{"formula": "LiMgAl4", "sg": "F-43m", "xc": "PBEsol", "remark": "without LO-TO splitting", "ω_max(Γ) [cm^-1]": 443}
{"formula": "intermetallic SrCoAl₂", "sg": "P2₁/m", "xc": "HSE06", "mean atomic volume [Å^3/atom]": 21}
{"formula": "rubidium silver fluoride Rb₂AgF₅", "sg": "P4/mmm", "case": "uniaxially strained by -1.5% along [100]", "xc": "LAK", "DOS near EF (about ±0.2 eV) [states/eV per atom]": 0.612}
{"formula": "MnFe8Ni3", "sg": "Pmmm", "xc": "r²SCAN", "longest Ni bond length in the first coordination shell [Å]": 2.496}
{"formula": "intermetallic MoRuCo", "sg": "P6₃/mmc", "case": "uniaxially strained by +2.25% along [1-100]", "xc": "r²SCAN", "unit-cell edge length a [Å]": 4.216, "cell length c [Å]": 5.208, "calculated density [g/cm^3]": 10.77, "average distance from each atom to its closest neighbor [Å]": 2.469, "d_min(Ru–first shell) [Å]": 2.604, "longest Ru bond length in the first coordination shell [Å]": 2.784}
{"formula": "Mg7Se6Te", "sg": "R3m", "xc": "r²SCAN", "mean atomic volume [Å^3/atom]": 27}
{"formula": "Mg5MnS6", "sg": "C2/m", "xc": "LDA", "magnetic moment per atom [μB/atom]": 0.4}
{"formula": "ZrIr₂SiGe", "sg": "I4mm", "xc": "LDA", "DOS near EF (about ±0.4 eV) [states/eV per atom]": 0.374}
{"formula": "Zr2VSSe5", "sg": "P3m1", "xc": "TM", "remark": "doubtful: it includes the strain energy of another functional's geometry", "heat of formation [eV atom⁻¹]": -1.2}
{"formula": "InCdTiCl6", "sg": "P312", "xc": "SevenNet-l3i5 (machine-learned potential)", "lowest ω_opt(Γ) (< 0 if imaginary) [cm^-1]": 32.38}
{"formula": "intermetallic MgAu₄In₂", "sg": "I4/mmm", "xc": "N12", "heat of formation [eV atom⁻¹]": -0.1}
{"formula": "VRh", "sg": "P4/mmm", "case": "+3.38% shear strain between [110] and [001]", "xc": "SCAN+rVV10", "DOS near EF (about ±0.2 eV) [states/eV per atom]": 1.007, "⟨vF⟩ [10⁵ m/s]": 4.551, "strain-induced change in total energy [meV atom⁻¹]": 5.517, "τ_shear [GPa]": 4.077}